Computed values

We ran r²SCAN on Cd3ZnS2Te2 (R3m) (+1% biaxial strain in the (0001) plane) and found that its energy relative to the unstrained structure is 1.620 meV/atom and its average in-plane stress (tensile positive) is 0.898 GPa. We ran rev-vdW-DF2 on W2MoS2Se2Te2 (P3m1) (+3% biaxial strain in the (0001) plane) and found that its energy relative to the unstrained structure is 24.04 meV/atom and its average in-plane stress (tensile positive) is 5.631 GPa. When HfCuPb (Pnma) (+2% biaxial strain in the (100) plane) is calculated with MACE-MPA-0 (machine-learned potential) (remark: doubtful: it relaxed to a cell whose proportions differ from the given one's by over 8%), the energy relative to the unstrained structure is 6.725 meV/atom and the average in-plane stress (tensile positive) is 2.537 GPa. We ran GGA-PBEsol on Ga2AlN3 (P3m1) (+1% biaxial strain in the (0001) plane) and found that its energy relative to the unstrained structure is 2.649 meV/atom and its average in-plane stress (tensile positive) is 4.188 GPa. When CdO (Fm-3m) (-1.5% uniaxial strain along [001]) is calculated with r²SCAN, the energy relative to the unstrained structure is 1.394 meV/atom and the σ (uniaxial, tension positive) is -2.326 GPa. When Sc6AsN5 (P31m) (+1% biaxial strain in the (0001) plane) is calculated with PET-MAD-S 1.6 (machine-learned potential), the energy relative to the unstrained structure is 0.949 meV/atom and the average in-plane stress (tensile positive) is 0.954 GPa. When Zr3In2Ga (P4/mmm) (-0.75% uniaxial strain along [100]) is calculated with PET-OMat-S (machine-learned potential), the energy relative to the unstrained structure is 0.433 meV/atom and the σ (uniaxial, tension positive) is -0.885 GPa. When La2AsN (P4/mmm) (+2.4% uniaxial strain along [110], other dimensions held) is calculated with r²SCAN, the energy relative to the unstrained structure is 7.218 meV/atom and the σ (uniaxial, tension positive) is 3.779 GPa. When CrPt2In (P4/mmm) (+2.4% biaxial strain in the (001) plane) is calculated with r²SCAN (remark: doubtful), the energy relative to the unstrained structure is 9.047 meV/atom. We ran SCAN on TaP (I41md) (+3% biaxial strain in the (100) plane) and found that its energy relative to the unstrained structure is 29.04 meV/atom and its average in-plane stress (tensile positive) is 10.08 GPa. When Pb5SnZnSe7 (R3m) (-1% uniaxial strain along [0001]) is calculated with BEEF-vdW, the energy relative to the unstrained structure is 0.190 meV/atom and the σ (uniaxial, tension positive) is -0.183 GPa. We ran GGA-PBEsol on Ga2Te5 (I4/m) (+1.12% shear strain between [001] and [100]) and found that its energy relative to the unstrained structure is 0.208 meV/atom and its shearing stress is 0.202 GPa.